IrMoTaTi in F-43m, No. 216
functional: LDA
electronic density of states near the Fermi level (within about 0.2 eV): 0.333 states/eV per atom
avg. Fermi velocity vF: 4.522 10⁵ m/s